{"formula": "underdense amorphous InGaZnO4 of density 4.75 g/cm³", "case": "O atom (bonded to 2 Ga and 1 Zn at 1.83 to 2.01 Å), defect-free, quenched sample 6", "xc": "r2SCAN with semicore states", "remark": "such values missed their lab check; a learned potential made the glass", "¹⁷O QCC (C_Q) [MHz]": 5.86}